{"compound": "Nb₁₄IrGa intermetallic", "space_group": "Cmmm, no. 65", "method": "r²SCAN", "average volume of niobium atoms by Bader partitioning [Å3]": 17.2, "average volume of iridium atoms by Bader partitioning [Å3]": 22.9, "average volume of gallium atoms by Bader partitioning [Å3]": 17.4}
{"compound": "1T-Sc2CCl2", "space_group": "P-3m1", "method": "r2SCAN+rVV10", "average volume of scandium atoms by Bader partitioning [Å3]": 9.6, "average volume of carbon atoms by Bader partitioning [Å3]": 18.0, "average volume of chlorine atoms by Bader partitioning [Å3]": 26.5}